First-principles data

compound  symmetry  case  functional  remark  result
Ca2Ir2In  P4/mbm  (100) surface, 10.3 Å film  DFT-r2SCAN  -  avg. NN distance rNN 2.682 Å; geometric slab thickness excluding atomic radii 9.528 Å; minimum nearest-neighbour distance 2.408 Å
MgB2 (magnesium diboride)  -  thin film exposing the (10-11) face, about 11 Å thick, with gold in place of the outermost magnesium  DFT-PBEsol  -  avg. NN distance rNN 1.923 Å; geometric thickness (center to center of the outermost atoms) 9.071 Å; substituent–host NN distance in the slab 2.337 Å
RuCuAl3(110) surface  I4mm  8.8 Å slab  DFT-r2SCAN  -  avg. NN distance rNN 2.527 Å; geometric slab thickness excluding atomic radii 6.842 Å; minimum nearest-neighbour distance 2.458 Å
VSn2S4Se2  C2/m  two-dimensional (2D) nanosheet, 1 monolayer  r²SCAN+D3(BJ)  -  avg. NN distance rNN 2.502 Å; geometric thickness (center to center of the outermost atoms) 3.249 Å; lattice parameter along the a axis 3.587 Å; b lattice parameter 19.02 Å
TaFeSi(100) surface  Pnma  9.2 Å slab  DFT-r2SCAN  -  avg. NN distance rNN 2.411 Å; geometric slab thickness excluding atomic radii 9.080 Å; minimum nearest-neighbour distance 2.273 Å
Hf2ZrCo3(110) surface  P4/mmm  8.8 Å slab  DFT-PBEsol  -  avg. NN distance rNN 2.567 Å; geometric slab thickness excluding atomic radii 6.783 Å; minimum nearest-neighbour distance 2.495 Å
Rh4Cu(10-11) surface  R-3m  9.2 Å slab  DFT-r2SCAN  -  avg. NN distance rNN 2.580 Å; geometric slab thickness excluding atomic radii 8.388 Å; minimum nearest-neighbour distance 2.560 Å
Mn2Ga2Ge  P-3m1  (10-10) surface, 7.1 Å film  DFT-PBEsol  -  avg. NN distance rNN 2.432 Å; geometric slab thickness excluding atomic radii 5.758 Å; minimum nearest-neighbour distance 2.387 Å
RhPdAs  -  thin film exposing the (100) face, approximately 8 Å thick, indexed in the ordered unit cell, with Cu on the outermost Rh sites  DFT-PBEsol  -  avg. NN distance rNN 2.403 Å; geometric thickness (center to center of the outermost atoms) 6.191 Å; substituent–host NN distance in the slab 2.324 Å
ordered CrTeBr0.5I0.5  Pmm2  two-dimensional (2D) nanosheet, 2 monolayers  r²SCAN+D3(BJ)  -  avg. NN distance rNN 2.661 Å; geometric thickness (center to center of the outermost atoms) 14.11 Å; average layer-to-layer distance 8.099 Å
NbW2(10-10) surface  P-3m1  15.6 Å slab  DFT-r2SCAN  -  avg. NN distance rNN 2.683 Å; geometric slab thickness excluding atomic radii 14.03 Å; minimum nearest-neighbour distance 2.547 Å
Ti2Nb2CN3  P4mm  (110) surface, 10.8 Å film  DFT-r2SCAN  -  avg. NN distance rNN 2.092 Å; geometric slab thickness excluding atomic radii 9.168 Å; minimum nearest-neighbour distance 2.003 Å
ordered ReS0.5SeTe0.5  P-1  two-dimensional (2D) nanosheet, 1 monolayer  HSE06+D3  -  avg. NN distance rNN 2.430 Å; geometric thickness (center to center of the outermost atoms) 3.408 Å; lattice parameter along the a axis 6.593 Å; b lattice parameter 6.749 Å
Sc3Hf2ZrN6  C2/m  (010) surface, 9.5 Å film  DFT-r2SCAN  -  avg. NN distance rNN 2.169 Å; geometric slab thickness excluding atomic radii 7.861 Å; minimum nearest-neighbour distance 2.124 Å
Fe8Sn(101) surface  I4/mmm  12.9 Å slab  DFT-PBEsol  -  avg. NN distance rNN 2.383 Å; geometric slab thickness excluding atomic radii 12.67 Å; minimum nearest-neighbour distance 2.291 Å
Ti3Ru(110) surface  Fm-3m  6.6 Å slab  DFT-r2SCAN  -  avg. NN distance rNN 2.649 Å; geometric slab thickness excluding atomic radii 4.865 Å; minimum nearest-neighbour distance 2.556 Å
TaPt2  I4/mmm  (110) surface, 9.5 Å film  DFT-r2SCAN  -  avg. NN distance rNN 2.678 Å; geometric slab thickness excluding atomic radii 7.077 Å; minimum nearest-neighbour distance 2.671 Å
Hf5NbRh4  P4/mmm  (110) surface, 7.0 Å film  DFT-r2SCAN  -  avg. NN distance rNN 2.745 Å; geometric slab thickness excluding atomic radii 4.720 Å; minimum nearest-neighbour distance 2.643 Å
LaYO2(10-10) surface  R-3m  11.0 Å slab  DFT-r2SCAN  -  avg. NN distance rNN 2.208 Å; geometric slab thickness excluding atomic radii 9.991 Å; minimum nearest-neighbour distance 2.033 Å
MoTlOI4  C2  sheet, 2 layers  r²SCAN+rVV10  not the ground state  avg. NN distance rNN 2.557 Å; geometric thickness (center to center of the outermost atoms) 10.75 Å; average layer-to-layer distance 6.847 Å
CaTa2O6 (calcium metatantalate)  C2/m  (010) slab, 7.6 Å slab  DFT-HSE06  -  avg. NN distance rNN 1.899 Å; geometric slab thickness excluding atomic radii 6.153 Å; minimum nearest-neighbour distance 1.776 Å
In2Ga2N3As  R3m  (11-20) surface, 5.3 Å film  DFT-r2SCAN  -  avg. NN distance rNN 2.005 Å; geometric slab thickness excluding atomic radii 4.674 Å; minimum nearest-neighbour distance 1.844 Å
Ga3PAs2  C2  (100) surface, 5.9 Å film  DFT-r2SCAN  -  avg. NN distance rNN 2.381 Å; geometric slab thickness excluding atomic radii 4.506 Å; minimum nearest-neighbour distance 2.326 Å
Hf3ZnGa3  C2/m  (100) surface, 9.5 Å film  DFT-r2SCAN  -  avg. NN distance rNN 2.639 Å; geometric slab thickness excluding atomic radii 9.341 Å; minimum nearest-neighbour distance 2.419 Å